Calculated properties

Crystal; Theory; Film–substrate separation [Å]
Bi(0001) on Ta2O5(110) (B-type pentoxide structure); r2SCAN+rVV10; 2.31